Simulation summary

r2SCAN-D4//ωB97X-D3(BJ) run on pre-reactive complex for the protonolysis reaction Ru(OH)F₄ + H₂O → Ru(OH)₂F₃ + HF in the gas phase, quartet (remark: not checked against measurements) finished: relative enthalpy at 298 K (vs. separated reactants) = -120.2 kJ/mol
r2SCAN+rVV10 run on hydroxylated α-cristobalite SiO₂(101) with 4.9 single silanols per nm², reaction O-V(C5H5)* + H2O → O-V(OH)* + CpH (co-reactant's ligand exchange; following O-H* + VCp2 → O-V(C5H5)* + CpH; the grafted V is bonded to one O and one OH of the surface), 1.63 nm² cell finished: difference in zero-point energy between the transition state and the adsorbed state = -0.14 eV, difference in zero-point energy between the transition state and the separated reactants = -0.02 eV, zero-point correction to E_ads before reaction = 0.11 eV, ZPE contribution to the overall reaction energy, with reactants and products both at infinite separation = 0.02 eV
RPBE run on single Ag adatom at a close-packed step of Au(100) finished: relative energy of the lower-edge step site (terrace = 0) = -0.111 eV
rev-vdW-DF2 run on Sc(cyclo[CCHCHCHCH])(Me-amd)Cp adsorbed on Sc/Si-terminated ScSi(010) (axes c < a < b), Me-amd: N,N'-dimethylacetamidinate (remark: an adsorbate's ring lies on the surface, and has nearly left its metal) finished: net charge of the adsorbed species by Bader analysis = -1.32 e, work function change upon adsorption at one adsorbate per 1.6 nm² = -0.05 eV, top harmonic vibrational frequency of the adsorbed species = 3194 cm^-1
r2SCAN meta-GGA run on HfSi₂ [Cmcm], oxygen-vacancy pair (Oᵢ–V_Si), vacancy on the 4c Si site whose nearest neighbor is Si at 2.58 Å finished: relaxation volume in a 216-site supercell = 5.8 Å3, nearest defect atom–Si distance = 1.69 Å, d(O–vac) = 1.65 Å, QTAIM charge of the O defect atom = -1.57 e
r2SCAN meta-GGA run on F impurity at the fcc Cu Σ9 (114)[11̄0] symmetric tilt GB, 0.92 solute atoms per nm² (remark: this method missed its lab check; a lower structure may exist) finished: most negative segregation energy among the sites, from the most stable site in bulk Cu (negative = attractive) = -0.48 eV
RPBE//r2SCAN+rVV10 run on chlorine-passivated Si(100)-2×1 surface with one chlorine atom on each dimer atom, etch step (*Ge)(*Si)SiCl2 + Cl2(g) → (*Ge)SiCl3 + *SiCl (Cl2 breaking the Si-Si back bond; once the site has reacted with 1 Cl2; Ge in place of one of the site's Si neighbours), 1.18 nm² cell (remark: not checked against measurements; includes the strain of a crowded layer) finished: product energy relative to the separated reactants = -0.90 eV, relative energy of the product at the best site found (separated reactants as zero) = -1.49 eV
r2SCAN molecular dynamics run on Si₀.₅Ge₀.₅(100)-(2 × 1) with singly H-capped dimer atoms and 0.8 × 10¹⁴ cm⁻² of H replaced by Cl, recoil ejection of SiCl from the surface, kick along the outward normal to the group SiCl as a whole, which has 3 Si-Ge bonds to the surface and whose Si lies 1.94 Å below the highest atom, 1.22 nm² cell at 0 K, one trajectory after a recoil of 8.045 eV finished: E_k of SiCl normal to the surface (t = 10.32 fs) = 7.14 eV, E_k of SiCl normal to the surface (t = 23.74 fs) = 4.92 eV, E_k of SiCl normal to the surface (t = 36.56 fs) = 3.34 eV, E_k of SiCl normal to the surface (t = 54.16 fs) = 2.33 eV, E_k of SiCl normal to the surface (t = 73.96 fs) = 1.66 eV, E_k of SiCl normal to the surface (t = 98.16 fs) = 1.14 eV